Calculated properties

We ran DFT-r2SCAN on the tetragonal CaZn2Al2(110) surface (P4/nmm) (d_slab = 8.3 Å) and found that its mean NN distance is 2.668 Å, its slab thickness between the outermost nuclei is 6.722 Å and its shortest nearest-neighbor distance is 2.492 Å.

When Zn4SeTe2S (P1) is calculated with Stillinger-Weber (force field), the mean atomic volume is 24.9 A^3/atom.